1. Cu3PdO4 in P2/c: r2SCAN net magnetization 0.0 μ_B/atom
2. Ruddlesden-Popper Sr2HfO4 in I4/mmm, no. 139: PBE net magnetization 0.0 μ_B/atom
3. YMnGa in Imma, no. 74: r2SCAN net magnetization 0.0 μ_B/atom
4. Sr2CaAg2 in P4/mbm, no. 127: r2SCAN net magnetization 0.0 μ_B/atom
5. RbFePdF6 in Pmmm, no. 47: r2SCAN+U net magnetization 0.0 μ_B/atom
6. AgCu2TaTe4 in P-42m, no. 111: r2SCAN+D3 net magnetization 0.0 μ_B/atom
7. K2NiH6 in Fm-3m, no. 225: r2SCAN net magnetization 0.0 μ_B/atom
8. Ca2AuBi in P21/m, no. 11: r2SCAN net magnetization 0.0 μ_B/atom
9. ZrFeSi in Pnma: PBE net magnetization 0.0 μ_B/atom
10. CdIn2Te4 (cadmium indium telluride) in R-3m, no. 166: r2SCAN+rVV10 net magnetization 0.0 μ_B/atom
11. CsLiCdTe2 in I-4m2: r2SCAN net magnetization 0.0 μ_B/atom
12. SrCd4 in I4/mmm, no. 139: r2SCAN net magnetization 0.0 μ_B/atom
13. Y2Cd6O9 in P-31m: r2SCAN net magnetization 0.0 μ_B/atom
14. C2SbH7 in Pmn21, no. 31: r2SCAN+D4 net magnetization 0.0 μ_B/atom
15. YHf9Re3Os in P63/mmc, no. 194: r2SCAN net magnetization 0.0 μ_B/atom
16. calcite-type magnesium carbonate: r2SCAN+U net magnetization 0.0 μ_B/atom